## CuInHfSe$_{3}$ (Cmcm)
DFT (r2SCAN) results
mean Bader basin volume (Cu): 13.3 Å³
mean Bader basin volume (In): 26.8 Å³
mean Bader basin volume (Hf): 13.3 Å³
mean Bader basin volume (Se): 28.8 Å³

## Fr$_{2}$NaCeBr$_{6}$ (Fm$\bar{3}$m)
r2SCAN+U results
mean Bader basin volume (Fr): 47.5 Å³
mean Bader basin volume (Na): 9.3 Å³
mean Bader basin volume (Ce): 20.5 Å³
mean Bader basin volume (Br): 43.6 Å³

## Ti$_{2}$PdGe$_{2}$ (C2/m)
DFT (r2SCAN) results
mean Bader basin volume (Ti): 11.6 Å³
mean Bader basin volume (Pd): 18.7 Å³
mean Bader basin volume (Ge): 19.1 Å³

## NbSiSb (P4/nmm)
DFT (r2SCAN) results
mean Bader basin volume (Nb): 14.8 Å³
mean Bader basin volume (Si): 16.5 Å³
mean Bader basin volume (Sb): 23.6 Å³

## Li$_{7}$Ba$_{2}$ (R$\bar{3}$m)
DFT (r2SCAN) results
mean Bader basin volume (Li): 5.5 Å³
mean Bader basin volume (Ba): 45.3 Å³

## U$_{2}$VS$_{6}$ (P2$_{1}$/c)
DFT (r2SCAN) results
mean Bader basin volume (U): 18.3 Å³
mean Bader basin volume (V): 9.0 Å³
mean Bader basin volume (S): 23.1 Å³

## Hf2Ru5GaB2 (P4/mbm)
DFT (r2SCAN) results
mean Bader basin volume (Hf): 12.1 Å³
mean Bader basin volume (Ru): 16.1 Å³
mean Bader basin volume (Ga): 12.0 Å³
mean Bader basin volume (B): 7.6 Å³

## MnPtO4 (P21/c)
r2SCAN+U results
mean Bader basin volume (Mn): 6.7 Å³
mean Bader basin volume (Pt): 12.1 Å³
mean Bader basin volume (O): 10.3 Å³

## SrPbSn$_{2}$Cl$_{8}$ (P$\bar{1}$)
r2SCAN+rVV10 results
mean Bader basin volume (Sr): 19.4 Å³
mean Bader basin volume (Pb): 24.9 Å³
mean Bader basin volume (Sn): 24.8 Å³
mean Bader basin volume (Cl): 33.6 Å³

## KNiCoCl$_{6}$ (P312)
r2SCAN+U+rVV10 results
mean Bader basin volume (K): 21.7 Å³
mean Bader basin volume (Ni): 10.0 Å³
mean Bader basin volume (Co): 8.7 Å³
mean Bader basin volume (Cl): 28.2 Å³

## Ta$_{2}$WGe$_{6}$ (C222)
DFT (r2SCAN) results
mean Bader basin volume (Ta): 14.5 Å³
mean Bader basin volume (W): 16.4 Å³
mean Bader basin volume (Ge): 16.0 Å³

## Sm$_{3}$OSF$_{5}$ (Pm)
DFT (r2SCAN) results
mean Bader basin volume (Sm): 14.7 Å³
mean Bader basin volume (O): 12.5 Å³
mean Bader basin volume (S): 24.9 Å³
mean Bader basin volume (F): 12.8 Å³

## filled skutterudite PrRu₄Sb₁₂
DFT (r2SCAN) results
mean Bader basin volume (Pr): 22.8 Å³
mean Bader basin volume (Ru): 19.4 Å³
mean Bader basin volume (Sb): 25.5 Å³

## Sc$_{6}$Ge$_{2}$SiS$_{3}$ (C2/m)
DFT (r2SCAN) results
mean Bader basin volume (Sc): 11.1 Å³
mean Bader basin volume (Ge): 29.2 Å³
mean Bader basin volume (Si): 29.1 Å³
mean Bader basin volume (S): 26.2 Å³

## CaAgFeF6 (P42nm)
r2SCAN+U results
mean Bader basin volume (Ag): 19.9 Å³
mean Bader basin volume (Ca): 12.1 Å³
mean Bader basin volume (Fe): 7.3 Å³
mean Bader basin volume (F): 15.5 Å³

## Y$_{2}$ZnGa$_{5}$ (I4mm)
DFT (r2SCAN) results
mean Bader basin volume (Y): 15.3 Å³
mean Bader basin volume (Zn): 18.5 Å³
mean Bader basin volume (Ga): 20.5 Å³

## TiPd$_{5}$Sb (P4/mmm)
DFT (r2SCAN) results
mean Bader basin volume (Ti): 9.7 Å³
mean Bader basin volume (Pd): 17.4 Å³
mean Bader basin volume (Sb): 20.3 Å³

## Ca$_{4}$GaBi (C2/c)
DFT (r2SCAN) results
mean Bader basin volume (Ca): 20.5 Å³
mean Bader basin volume (Ga): 50.7 Å³
mean Bader basin volume (Bi): 66.1 Å³

## K$_{2}$TlNpO$_{5}$ (Immm)
DFT (r2SCAN) results
mean Bader basin volume (K): 20.1 Å³
mean Bader basin volume (Tl): 31.4 Å³
mean Bader basin volume (Np): 12.9 Å³
mean Bader basin volume (O): 16.1 Å³

## C$_{7}$H$_{12}$Cl$_{3}$NO$_{4}$ (P$\bar{1}$)
r2SCAN+rVV10 results
mean Bader basin volume (C): 7.0 Å³
mean Bader basin volume (H): 5.1 Å³
mean Bader basin volume (O): 16.6 Å³
mean Bader basin volume (N): 12.6 Å³
mean Bader basin volume (Cl): 28.7 Å³

## Sr$_{2}$As$_{2}$S$_{5}$ (Pca2$_{1}$)
DFT (r2SCAN) results
mean Bader basin volume (Sr): 19.6 Å³
mean Bader basin volume (As): 17.5 Å³
mean Bader basin volume (S): 29.8 Å³

## AuAsO4 (Cc)
r2SCAN+rVV10 results
mean Bader basin volume (Au): 18.0 Å³
mean Bader basin volume (As): 8.4 Å³
mean Bader basin volume (O): 15.3 Å³

## BaAg(SeO$_{3}$)$_{2}$ (C2/c)
DFT (r2SCAN) results
mean Bader basin volume (Ag): 19.0 Å³
mean Bader basin volume (Ba): 25.4 Å³
mean Bader basin volume (Se): 16.2 Å³
mean Bader basin volume (O): 16.5 Å³

## Y3PtIn5 (P-62m)
DFT (r2SCAN) results
mean Bader basin volume (Y): 17.5 Å³
mean Bader basin volume (Pt): 27.5 Å³
mean Bader basin volume (In): 27.3 Å³

## CaLa$_{2}$Ir (R$\bar{3}$m)
DFT (r2SCAN) results
mean Bader basin volume (Ca): 51.3 Å³
mean Bader basin volume (La): 33.7 Å³
mean Bader basin volume (Ir): 33.7 Å³

## KTl₂UCl₆ (C2/m)
r2SCAN+U results
mean Bader basin volume (K): 21.3 Å³
mean Bader basin volume (Tl): 36.2 Å³
mean Bader basin volume (U): 21.6 Å³
mean Bader basin volume (Cl): 36.4 Å³

## C$_{16}$H$_{11}$ClN$_{2}$O$_{4}$ (P$\bar{1}$)
r2SCAN+rVV10 results
mean Bader basin volume (C): 9.7 Å³
mean Bader basin volume (H): 5.5 Å³
mean Bader basin volume (O): 17.3 Å³
mean Bader basin volume (N): 10.7 Å³
mean Bader basin volume (Cl): 27.2 Å³

## Sc2ZrZn5 (I4/mmm)
DFT (r2SCAN) results
mean Bader basin volume (Sc): 12.2 Å³
mean Bader basin volume (Zr): 15.7 Å³
mean Bader basin volume (Zn): 19.4 Å³

## La$_{2}$NiAg$_{2}$ (C2/m)
DFT (r2SCAN) results
mean Bader basin volume (La): 24.6 Å³
mean Bader basin volume (Ni): 19.7 Å³
mean Bader basin volume (Ag): 27.5 Å³

## CaNiSi2 (R-3m)
DFT (r2SCAN) results
mean Bader basin volume (Ca): 14.0 Å³
mean Bader basin volume (Ni): 15.8 Å³
mean Bader basin volume (Si): 19.8 Å³

## K$_{4}$AuOBr (Cmcm)
r2SCAN+rVV10 results
mean Bader basin volume (K): 22.1 Å³
mean Bader basin volume (Au): 53.4 Å³
mean Bader basin volume (O): 19.6 Å³
mean Bader basin volume (Br): 49.8 Å³

## LaHfPd2 (R-3m)
DFT (r2SCAN) results
mean Bader basin volume (La): 22.9 Å³
mean Bader basin volume (Hf): 17.8 Å³
mean Bader basin volume (Pd): 25.6 Å³